Calculated properties

1. NbCuZn (Cmcm): BEEF-vdW formation energy from the elements 0.1 eV per atom
2. MgPb2SnTe2S2 (P2/m): HSE06 formation energy from the elements -0.5 eV per atom
3. monoclinic Ca3Sn2PbSe6 (calcium tin lead selenide) (C2/m): MS-PBEl formation energy from the elements -1.2 eV per atom
4. orthorhombic CsRb3Fe2O4 (cesium rubidium iron oxide) (Amm2): PBEsol formation energy from the elements -1.1 eV per atom
5. cubic LaAuF6 (lanthanum gold fluoride) (Fm-3m): HSE06 formation energy from the elements -2.4 eV per atom
6. tetragonal Ta-In-Al compound Ta2InAl (I-4m2): rev-vdW-DF2 formation energy from the elements 0.1 eV per atom
7. CaGaIn5 (P4/mmm): AM05 formation energy from the elements -0.2 eV per atom
8. rhombohedral NiSnTe2 (nickel tin telluride) (R-3m): HSE06 (remark: doubtful: it includes the strain energy of another functional's geometry) formation energy from the elements -0.1 eV per atom
9. BaPtSb (P-6m2): PBEsol formation energy from the elements -0.9 eV per atom
10. monoclinic BaWN3 (barium tungsten nitride) (C2/m): r²SCAN formation energy from the elements -0.8 eV per atom
11. Ba3PtO4 (I4/mmm): PBEsol formation energy from the elements -2.1 eV per atom
12. cubic La-Au-Cu compound La2AuCu (Fm-3m): r²SCAN formation energy from the elements -0.5 eV per atom
13. trigonal As1 F2 O6 P1 Ti1 (P3m1): PBEsol (remark: doubtful: it includes the strain energy of another functional's geometry) formation energy from the elements -2.3 eV per atom
14. Lu2PtPd (Fm-3m): LDA formation energy from the elements -1.1 eV per atom
15. orthorhombic Ta-Ti-V-Cu compound TaTiVCu (Ama2): HSE06 formation energy from the elements 0.1 eV per atom
16. rhombohedral Ge5 N8 Si1 (R-3m): PBEsol (remark: doubtful: two programs disagree under PBEsol) formation energy from the elements -0.3 eV per atom
17. Cd3ZnS2Te2 (R3m): PBEsol formation energy from the elements -0.5 eV per atom
18. monoclinic Zr-Ag-Ga compound ZrAgGa (C2/m): r2SCAN+D3(BJ)-ATM formation energy from the elements -0.4 eV per atom
19. TiFe2Pb (Fm-3m): PBEsol formation energy from the elements 0.0 eV per atom
20. Cs3RbPd2Te2Se2 (P1): r2SCAN+rVV10 (remark: doubtful: it includes the strain energy of another functional's geometry) formation energy from the elements -1.0 eV per atom
21. orthorhombic Hg4 Mg1 S1 Te4 (Imm2): N12 formation energy from the elements -0.3 eV per atom
22. NbMoSi4C6 (P3m1): PBEsol formation energy from the elements 0.1 eV per atom
23. CaZnIn (I4/mmm): r²SCAN formation energy from the elements -0.3 eV per atom
24. Ba5Bi2O2 (P4/mmm): MACE-MPA-0 (machine-learned potential) formation energy from the elements -1.7 eV per atom